Relaxed structures from a DFT study of the recoil ejection of Nb from the surface of bare Nb(100)

They can include metastable forms, forms that only their symmetry keeps from distorting, and reference structures, such as a clean host or a free molecule. Many lattices were held, and may come from another functional. Learned potentials proposed many of the starting structures, and made any amorphous part.

A slab (56 Nb atoms), relaxed in r2SCAN with the first 16 atoms held:
56
Lattice="9.3168 0 0 0 9.3168 0 0 0 23.9" pbc="T T F"
Nb 2.329 0 2
Nb 6.988 0 2
Nb 0 2.329 2
Nb 4.658 2.329 2
Nb 2.329 4.658 2
Nb 6.988 4.658 2
Nb 0 6.988 2
Nb 4.658 6.988 2
Nb 0 0 3.647
Nb 4.658 0 3.647
Nb 2.329 2.329 3.647
Nb 6.988 2.329 3.647
Nb 0 4.658 3.647
Nb 4.658 4.658 3.647
Nb 2.329 6.988 3.647
Nb 6.988 6.988 3.647
Nb 2.329 0 5.289
Nb 6.988 0 5.289
Nb 0 2.329 5.289
Nb 4.658 2.329 5.289
Nb 2.329 4.658 5.289
Nb 6.988 4.658 5.289
Nb 0 6.988 5.289
Nb 4.658 6.988 5.289
Nb 0 0 6.98
Nb 4.658 0 6.98
Nb 2.329 2.329 6.98
Nb 6.988 2.329 6.98
Nb 0 4.658 6.98
Nb 4.658 4.658 6.98
Nb 2.329 6.988 6.98
Nb 6.988 6.988 6.98
Nb 2.329 0 8.685
Nb 6.988 0 8.685
Nb 0 2.329 8.685
Nb 4.658 2.329 8.685
Nb 2.329 4.658 8.685
Nb 6.988 4.658 8.685
Nb 0 6.988 8.685
Nb 4.658 6.988 8.685
Nb 0 0 10.345
Nb 4.659 0 10.345
Nb 2.329 2.329 10.345
Nb 6.988 2.329 10.345
Nb 0 4.658 10.345
Nb 4.658 4.658 10.345
Nb 2.329 6.988 10.345
Nb 6.988 6.988 10.345
Nb 2.329 0 11.852
Nb 6.988 0 11.852
Nb 0 2.329 11.852
Nb 4.659 2.329 11.852
Nb 2.329 4.658 11.852
Nb 6.988 4.658 11.852
Nb 0 6.988 11.852
Nb 4.659 6.988 11.852
